DFT results

We ran rev-vdW-DF2 on Ge on one Si site 0.3 Å below the Si-terminated C49-TiSi2(021) surface (a < c < b setting) (remark: the real surface would probably be partly covered by its own adatoms) and found that its Ge height above the topmost atoms of the clean surface is -0.11 Å, its displacement Δr of Ge from its nominal lattice site is 0.16 Å, its shortest Ge–Si distance is 2.56 Å, its shortest Ge–Ti distance is 2.73 Å, its net charge on germanium (Bader partitioning) is -0.34 e and its maximum relaxation distance of any host atom is 0.02 Å.
When Si/Ti-terminated Ti5Si3(0001) with one Si atom 5.1 Å below the surface replaced by Ge is calculated with rev-vdW-DF2 (remark: run without spin, though it may be magnetic), the Ge height above the topmost atoms of the clean surface is -5.12 Å, the displacement Δr of Ge from its nominal lattice site is 0.02 Å, the shortest Ge–Ti distance is 2.58 Å, the shortest Ge–Si distance is 3.02 Å, the net charge on germanium (Bader partitioning) is -1.53 e and the maximum relaxation distance of any host atom is 0.04 Å.